{"formula": "silicon", "case": "Zn_Si-F_i pair, charge 0, spin 1/2, about Cs symmetry, nucleus: Si with 4 Si at 2.35 to 2.36 Å, 6.09 Å from the atom with the most spin, mean of 2 alike", "xc": "PBEsol on HSE06 geometries", "N↑ − N↓ in the atom's Voronoi cell [electrons]": 0.024}
{"formula": "4H-SiC", "sg": "P63mc", "case": "Cu on Si's site, 4H polytype, charge -1, spin 1, on the hexagonal site of Si, about C3v symmetry, nucleus: Si with 4 C at 1.82 to 1.90 Å, 3.04 Å from the atom with the most spin, mean of 3 alike", "xc": "PBEsol on HSE06 geometries", "remark": "not fully relaxed", "N↑ − N↓ in the atom's Voronoi cell [electrons]": 0.009}